interstitial N at the coincidence interface of C54 TiSi2(001) with Ta-terminated WC-type TaN(0001), one solute atom per 1.38 nm², matched at 7:19 surface cells, rotated by 4.2°, TaN strained by -1.2% and -1.8%, with a the shortest axis and c the longest; r2SCAN (remark: not checked against measurements; an idealized interface, with no sites tried inside the TaN; the host has moments that may be an artifact; the conductor would break within itself first); ΔEFS of an interstitial solute, bulk TiSi2 site to TaN fracture surface (negative if bound) -3.33 eV
interstitial F at the coincidence interface of C54 TiSi2(001) with two sheets of graphene, one solute atom per 0.59 nm², matched at 1:4 surface cells, rotated by 0.1°, graphene strained by -2.8% and -3.4%, with a the shortest axis and c the longest; r2SCAN+rVV10 (remark: not checked against measurements; an idealized interface, with no sites tried inside the graphene); free-surface segregation energy (interstitial, bulk TiSi2 reference, solute on the TiSi2 fracture face, negative = binding) -4.48 eV
interstitial H at the metastable form of the coincidence interface of C54 TiSi2(001) with N-terminated TiN(111), one solute atom per 1.38 nm², matched at 7:19 surface cells, rotated by 4.2°, TiN strained by -3.1% and -3.6%, with a the shortest axis and c the longest; r2SCAN (remark: not checked against measurements; an idealized interface, with no sites tried inside the TiN; the clean interface may be only metastable; the fracture surfaces are metastable; the host has moments that may be an artifact; the conductor would break within itself first); ΔEFS of an interstitial solute, bulk TiSi2 site to TiN fracture surface (negative if bound) -2.08 eV
interstitial N at the metastable form of the coincidence interface of C54 TiSi2(001) with N-terminated wurtzite AlN(000-1), one solute atom per 0.79 nm², matched at 4:9 surface cells, rotated by 0.1°, AlN strained by 2.5% and 1.9%, with a the shortest axis and c the longest; r2SCAN (remark: not checked against measurements; an idealized interface, with no sites tried inside the AlN; the clean interface may be only metastable; the conductor would break within itself first; includes a transfer of charge that parted faces wouldn't have); ΔEFS of an interstitial solute, bulk TiSi2 site to AlN fracture surface (negative if bound) -0.90 eV
interstitial B at the coincidence interface of C54 TiSi2(001) with Si-terminated 3C-SiC(111), one solute atom per 0.59 nm², matched at 3:7 surface cells, rotated by 10.7°, SiC strained by 1.6% and 1%, with a the shortest axis and c the longest; r2SCAN (remark: not checked against measurements; an idealized interface, with no sites tried inside the SiC; a lower, rearranged form isn't counted; includes a transfer of charge that parted faces wouldn't have); ΔEFS of an interstitial solute, bulk TiSi2 site to SiC fracture surface (negative if bound) -1.20 eV